Simulation summary

At the r2SCAN+rVV10 and r2SCAN level, CdAlBiTe in R3m shows a longitudinal piezoelectric e constant maximised over direction of 0.10 C/m2, an effective d33 along the optimum direction of 1.7 pC/N, a max. piezo charge constant d (shear mode) of 3.0 pC/N, an absolute value of the hydrostatic piezoelectric modulus dh of 0.9 pC/N, a longitudinal piezoelectric g constant maximised over direction of 13.8 mV m/N and a maximum piezoelectric coupling k² for the thickness mode of 0.1 %. According to r2SCAN+U and HSE06, AgMnV₂O₇ in C2, No. 5 has a longitudinal piezoelectric e constant maximised over direction of 0.96 C/m2, an effective d33 along the optimum direction of 15.4 pC/N, an absolute value of the hydrostatic piezoelectric modulus dh of 8.4 pC/N, a longitudinal piezoelectric g constant maximised over direction of 149 mV m/N, a maximum piezoelectric coupling k² for the thickness mode of 5.5 % and a max. thickness-shear k² of 14.1 %. At the r2SCAN+rVV10 and r2SCAN level, Cu₂MoSe₄ in I-42m, No. 121 shows a longitudinal piezoelectric e constant maximised over direction of 0.04 C/m2, an effective d33 along the optimum direction of 1.9 pC/N, a max. piezo charge constant d (shear mode) of 5.8 pC/N, an absolute value of the hydrostatic piezoelectric modulus dh of 0.0 pC/N, a longitudinal piezoelectric g constant maximised over direction of 25.2 mV m/N and a maximum piezoelectric coupling k² for the thickness mode of 0.0 %. At the r2SCAN+U and HSE06 level, Ce(HCO₂)₃ (cerium(III) formate) in R3m, No. 160 shows a longitudinal piezoelectric e constant maximised over direction of 0.39 C/m2, an effective d33 along the optimum direction of 6.5 pC/N, a max. piezo charge constant d (shear mode) of 12.6 pC/N, an absolute value of the hydrostatic piezoelectric modulus dh of 2.4 pC/N, a longitudinal piezoelectric g constant maximised over direction of 90.7 mV m/N and a maximum piezoelectric coupling k² for the thickness mode of 2.0 %. At the r2SCAN level, BaLaON in Pca21 shows a longitudinal piezoelectric e constant maximised over direction of 2.43 C/m2, an effective d33 along the optimum direction of 153 pC/N, a max. piezo charge constant d (shear mode) of 163 pC/N, an absolute value of the hydrostatic piezoelectric modulus dh of 45.3 pC/N, a longitudinal piezoelectric g constant maximised over direction of 257 mV m/N and a maximum piezoelectric coupling k² for the thickness mode of 34.8 %. According to r2SCAN, Ba₃MgTaNbO₉ in P3m1, No. 156 has a longitudinal piezoelectric e constant maximised over direction of 0.49 C/m2, an effective d33 along the optimum direction of 3.0 pC/N, a max. piezo charge constant d (shear mode) of 5.5 pC/N, an absolute value of the hydrostatic piezoelectric modulus dh of 1.3 pC/N, a longitudinal piezoelectric g constant maximised over direction of 10.1 mV m/N and a maximum piezoelectric coupling k² for the thickness mode of 0.3 %. According to r2SCAN+rVV10 and r2SCAN, Sn4GeTe4Se in R3m has a longitudinal piezoelectric e constant maximised over direction of 10.3 C/m2, an absolute value of the hydrostatic piezoelectric modulus dh of 73.0 pC/N, a longitudinal piezoelectric g constant maximised over direction of 99.3 mV m/N, a maximum piezoelectric coupling k² for the thickness mode of 43.7 % and a max. thickness-shear k² of 66.1 %. At the r2SCAN level, NbOF₃ (niobium oxytrifluoride) in P2₁2₁2₁, No. 19 shows a longitudinal piezoelectric e constant maximised over direction of 0.51 C/m2, an effective d33 along the optimum direction of 7.7 pC/N, a max. piezo charge constant d (shear mode) of 15.2 pC/N, an absolute value of the hydrostatic piezoelectric modulus dh of 0.0 pC/N, a longitudinal piezoelectric g constant maximised over direction of 77.4 mV m/N and a maximum piezoelectric coupling k² for the thickness mode of 3.5 %.